Calculated properties

Within MACE-MPA-0 (machine-learned potential), BiLi₆As in P4/mmm (remark: without LO-TO splitting) is found to have a highest-frequency Γ mode without LO–TO splitting of 401 1/cm.